Computed values

- transition state of the gas-phase ligand metathesis of Nb(CH3)3Cl2 with Si2H6 yielding NbH(CH3)3Cl and SiH3SiH2Cl, singlet path: ωB97X-D3(BJ) abs(ν_imag) 149 cm^-1, r_Nb–Si (extra reactant–reactant bond) 3.21 Å, Mayer bond order of the additional Nb–Si bond between the two reactants 0.22, Hirshfeld fragment charge (first reactant) 0.06 e
- monoclinic (P21/c) Hf0.5Zr0.5O2 with Mg on 6.25% of the cation sites and compensating vacancies on 3.12% of the O sites, stress-free, one quasi-random Hf15Zr15Mg2O62 cell: PBEsol (remark: not checked against measurements) ΔE vs. Pca2_1 -54.8 meV per formula unit
- Si(100)-(2×1), with one H on each dimer atom, MoCl5 adsorbed on a full inhibitor layer of butylphosphonic acid (bound by BuPO3H2 + H* → PC4H10O3* + H2; 5.1 per nm²), 1.18 nm² cell, gas at 10 Pa: transition-state theory on r²SCAN+rVV10 (remark: not checked against measurements; with estimated vibrations) log10 of the equilibrium site occupancy (fraction of sites) by the intact molecule at 400 °C, neglecting reactions -8.0
- gaseous SbH3, name: antimony trihydride: ωB97X-D3(BJ) center-to-ligand Sb-H separation 1.700 Å, H-Sb-H bond angle 92 degrees
- C [Fd-3m], in tension along [110], other stresses relaxed: PBEsol (remark: the same calculation in r2SCAN missed its lab check; in r2SCAN an instability sets in before the peak) ideal tensile strength σ_ideal at the first Cauchy stress maximum 120.9 GPa
- O-vacancy defect in a-In-Ga-Zn-O of metal composition In:Ga:Zn = 5:1:6 (atomic): DD-PBE0 (remark: a learned potential made the glass; not checked against measurements) standard deviation across sites of the minimum activation energy for a single vacancy jump, in the +2 charge state 0.24 eV
- an isolated pair of neutral Ti and Ba atoms, lowest electronic state found, classical scattering by the repulsive part of the potential, by centre-of-mass energy: scalar-relativistic CCSD(T) (remark: not checked against measurements; a point of its curve is missing; less sure, as one determinant describes the pair poorly) elastic momentum-transfer cross section Qm at 100 eV 4.79 Å², elastic momentum-transfer cross section Qm at 300 eV 2.92 Å², elastic momentum-transfer cross section Qm at 1000 eV 1.49 Å², elastic momentum-transfer cross section Qm at 3000 eV 0.768 Å²
- amorphous InGaZnO_x (In/Ga/Zn molar ratio 1/4/1), 11 O atoms (those within 4 Å of the defect) at interstitial H (charge -1; as H on metal; nearest metals Ga at 1.6 Å, Zn at 2.5 Å, Ga at 2.7 Å, In at 2.9 Å and In at 3.3 Å): r²SCAN (remark: not checked against measurements; a learned potential made the glass; usually not the lowest form at this charge; without the cell's charged background, about 0.2 eV higher per unit of positive charge) site-averaged initial-state O 1s CLBE shift relative to the same sites without the defect -0.20 eV
- thermally activated (plasma-free) ALD of CoSi2 on CoSi2(111) with Si termination, half-cycles in the order Co(CO)3(NO), SiH3Cl, doses: 10 Pa for 2 s then 100 Pa for 10 s, with 5 s purges: a mean-field microkinetic model on r²SCAN+rVV10//rev-vdW-DF2 (worse than guessing on published processes) (remark: this model missed its lab check; the model has no sink for the precursor's carbon, so any that stays limits growth; saturation is unsure, as dense layers rebuild the surface; no growth of CoSi2, with solid Si3N4 favoured; that may be false, as this functional puts deposition too far uphill; not yet steady) net Co loading per cycle at T = 300 °C 0.024 atoms/nm², net Si loading per cycle at T = 300 °C 0.048 atoms/nm²
- aqueous reaction of the HF2⁻ anion with Zn(OH)(H2O)2-OGa(OH)2(H2O) (a model cluster for oxides of In, Ga, Zn or Sn, including IGZO and ITO) that breaks the Zn-O bond, 3 further explicit waters, etchant at 1 mol/L, a path on which the metal first binds the new group: r²SCAN-D4/SMD//B3LYP-D4 (remark: this method missed its lab check; the change with temperature is unreliable; the metal has fewer neighbors than in many solids, so may react far more easily than its film; the metal may hold too few waters; ωB97M-V's barriers on metals are below measured ones; forms with a further bridge, which can be much lower, were left out) log10(k_Eyring/s⁻¹) per bond at 80 °C with 1 mol/L etchant 10.9
- gaseous SiH3OO⁻, singlet, rearranged, anion of: silylperoxyl radical: ωB97X-D3(BJ) min. signed Hirshfeld charge on one O atom -0.35 e, max. Hirshfeld charge on one O atom -0.33 e
- MoO2Cl2 adsorbed on fluorinated anatase TiO2(101), with 5.2 terminal F and 5.2 bridging F per nm², coverage 0.86 per nm², intact: rev-vdW-DF2//r²SCAN+rVV10 (remark: not checked against measurements; at best metastable, as a reacted form is lower in r2SCAN+rVV10) binding energy to the surface (negative if bound) -0.30 eV
- the reaction NHN* → NH* + N* on Mo(110): rev-vdW-DF2 (remark: not checked against measurements) reaction energy with each species adsorbed separately -2.15 eV
- AuSi3Sr [I4mm], r2SCAN structure: r²SCAN with spin–orbit coupling + Boltzmann transport with a constant mean free path (remark: the same calculation in r2SCAN missed its lab check; so anisotropic that a polycrystal's value can lie far from the mean) apparent charge-carrier density from the modulus of the mean Hall constant at 295 K 0.854 ×10²² cm⁻³, carrier Hall mobility normalised to a mean free path of 1 nm at 295 K 3.77 cm²/Vs
- the gas-phase dissociative ionization e⁻ + SiF3(acac) → SiF2(acac)⁺ + F + 2 e⁻, acac: acetylacetonato: ωB97M-V//ωB97X-D3(BJ) (remark: not checked against measurements) thermochemical onset at 0 K 11.29 eV
- aqueous [CeCl2(H2O)6]²⁺ ion, square antiprismatic, singlet: B3LYP-D4/C-PCM with 12 explicit outer waters mean length of the Ce–Cl bonds 2.654 Å, mean Ce–O(aqua) distance 2.455 Å, number of hydrogen bonds donated to outer-sphere water molecules 11, hydrogen-bond number NHB (donor: outer waters, acceptor: solute) 2
- Cu [Fm-3m], step running along the [1-10] direction on the (110) facet, unreconstructed, one layer high, from the vicinal (5 5 -1) surface with terraces 8.9 Å wide: PBEsol reduction in step energy per period due to relaxation 3 meV, additional missing neighbours per period along the step compared with the terraces (within 3.03 Å) 0.0, translational period parallel to the ledge 2.52 Å, step height 1.26 Å
- W(110) with 0.9 Br per nm² on its terrace, etch step *WBr2 + *Br → WBr3(g) (the W is an adatom, and takes Br from the terrace), 1.13 nm² cell: r²SCAN+rVV10 (remark: not checked against measurements; the open-shell product is less sure) overall activation energy with desorption included, taken as the largest climb from any state to a later one 7.13 eV
- the reaction BH2N(C(CH3)(NCH(CH3)2))(CH(CH3)2)* → iPr-amd* + BH2* on Co(0001), iPr-amd: N,N'-diisopropylacetamidinate: r²SCAN+rVV10//rev-vdW-DF2 (remark: the same calculation in rev-vdW-DF2 missed its lab check) activation energy from the adsorbed reactant 1.08 eV, TS energy vs. gas-phase reactant -1.58 eV
- alpha-Al2O3 [R-3c], Sb on Al's site, charge -1, spin 1/2, about C3 symmetry, nucleus: O with 3 Al at 1.80 to 1.90 Å, 2.61 Å from the atom with the most spin, mean of 3 alike: HSE06 oxygen-17 hyperfine interaction tensor eigenvalue closest to zero -40.8 MHz, intermediate-magnitude principal value of the ¹⁷O hyperfine tensor -40.9 MHz, ¹⁷O HFC principal value Aii (greatest in magnitude) -62.6 MHz, core contribution to the ¹⁷O Fermi contact term 5.16 MHz
- amorphous Si3N4 with 4.3 NH2 and 4.3 NH per nm², carrying the product of N-H* + Mo(NMe2)4 → N-Mo(NMe2)3* + HNMe2, reaction Mo(NMe2)3* + H2 → MoH(NMe2)2* + HNMe2, 1.16 nm² cell: r²SCAN+rVV10 (remark: one patch of a glass that a learned potential made; the reference surface relaxed to a lower form; the slab has a lower form) Bader charge of the reacting Mo atom at the transition state 1.85 e, Bader charge of the reacting N atom at the transition state -1.18 e
- the gas-phase ion-pair formation e⁻ + C2F3I → CFICF⁺ (rearranged) + F⁻ + e⁻, parent molecule: trifluoroiodoethylene: PBE0-D3(BJ)//ωB97X-D3(BJ) (remark: not checked against measurements) thermochemical onset at 0 K 10.99 eV
- gas-phase dissociative electron attachment e⁻ + CH2NHMe → MeN=CH2 + H⁻, parent molecule: methylaminomethyl radical: CCSD(T)//ωB97X-D3(BJ) (remark: not checked against measurements) thermochemical onset at 0 K 0.71 eV
- 4H-SiC [P63mc], interstitial C, 4H polytype, charge 0, spin 1, about Cs symmetry, nucleus: Si with 4 C at 1.78 to 1.89 Å, 2.64 Å from the atom with the most spin: r²SCAN on HSE06 geometries net unpaired spin inside the atomic Voronoi polyhedron 0.052 electrons
- gas-phase electron–CH2FCHF2 collision process yielding the CHF2CHF⁺ fragment ion, a neutral H atom and 2 free electrons, parent molecule: 1,1,2-trifluoroethane: B2GP-PLYP-D3(BJ)//ωB97X-D3(BJ) (remark: this method's mean absolute error is over its lab check's limit) thermochemical onset at 0 K 13.48 eV
- zinc-blende GeSi, Hg_Si, an ordered alloy, net spin 2 μB at charge 0 and 1 μB at charge -1: r²SCAN (remark: the spin is unsure; such values missed their lab check) reorganization energy in charge state 0, from the optimized geometry of charge state -1 0.04 eV, Huang–Rhys S of the final charge state 0 after a vertical transition at the geometry of charge state -1 2.7, energy of the effective phonon mode at charge 0, 1D configuration coordinate for the 0/-1 transition 15 meV, reorganization energy in charge state -1, from the optimized geometry of charge state 0 0.05 eV, Huang–Rhys S of the final charge state -1 after a vertical transition at the geometry of charge state 0 2.7, energy of the effective phonon mode at charge -1, 1D configuration coordinate for the 0/-1 transition 17 meV
- fifth transition state in the aqueous cleavage of the Si-N bond of Si(NH2)3-N(CH3)SiH3 (a cluster model of SiCN) by water (helped by H3PO4), 3 further explicit waters, etchant at 1 mol/L, associative path; at this point: 2 H transfers: B3LYP-D4/C-PCM Si-N bond distance (bond to the leaving group) 1.792 Å, magnitude of the unstable-mode frequency 840 cm^-1
- O DB with two Hf back bonds near the amorphous HfO2/monolayer WSe2 interface, 1.5 Å into the amorphous HfO2 from interface 1, total charge 0, reaction: O-H + H′2 → O-H′ + HH′: HISS (remark: one path at one site in one model; not checked against measurements) initial-state energy EIS referenced to the isolated neutral passivated dangling bond and H2(g) 0.00 eV, energy of the transition state with respect to a lone neutral passivated site and a free H2 molecule 2.07 eV, ΔE of the final state (reference: passivated site alone at q = 0 and free H2) 0.08 eV
- C at the (10-11)[1-210] symmetric tilt grain boundary in hcp Ru, interstitial, 1.52 solute atoms per nm²: r²SCAN + Landauer transport (remark: this method missed its lab check on pure metals' clean boundaries; may not be converged) impurity-induced excess boundary resistance (resistance × area) 0.122 fΩ m², specific resistance 0.407 fΩ m², mean electron reflectance 39.8 %, areal Landauer conductance 0.9782 ×10¹⁵ S/m²
- a-HfO2 (6.7 OH/nm²), reaction O-H* + SnCl4 → O-SnCl3* + HCl, 1.19 nm² cell, gas at 10 Pa: transition-state theory on rev-vdW-DF2//r²SCAN+rVV10 (remark: this method missed its lab check on sticking probabilities; a lower path may exist; one patch of a glass that a learned potential made; the saddle may be that of another motion) log10 of net reaction events per site per second at 150 °C, disregarding competing reactions -1.5, log10 of net reaction events per site per second at 250 °C, disregarding competing reactions 1.4, log10 of net reaction events per site per second at 350 °C, disregarding competing reactions 2.6, log10 of net reaction events per site per second at 450 °C, disregarding competing reactions 2.4
- amorphous InGaZnO_x (In/Ga/Zn molar ratio 1/1/2), O atom (bonded to 1 Ga and 2 Zn; 3.91 Å from the defect) at an O vacancy (charge 0; the missing O was bonded to 1 In, 1 Ga and 2 Zn; nearest metals In at 1.5 Å, Zn at 2.2 Å, Zn at 2.3 Å, Ga at 2.7 Å and Zn at 3.5 Å): r²SCAN (remark: such values missed their lab check; a learned potential made the glass) ¹⁷O NMR quadrupolar coupling parameter C_Q 4.84 MHz, EFG asymmetry parameter η 0.29
- amorphous oxide of In and Zn in the atomic ratio 1:3, Zn atom (bonded to 4 O; 3.56 Å from the defect) at an O vacancy (charge +2; the missing O was bonded to 1 In and 3 Zn; nearest metals In at 2.1 Å, Zn at 2.3 Å, Zn at 2.7 Å, Zn at 3.1 Å and Zn at 3.2 Å): r²SCAN (remark: not checked against measurements; a learned potential made the glass; without the cell's charged background, about 0.2 eV higher per unit of positive charge; with the core hole its sign may differ) initial-state Zn 1s core-level binding energy shift relative to the Zn average in the defect-free film -0.23 eV, Zn 1s BE shift (initial state only, same atom, defective minus pristine) 0.01 eV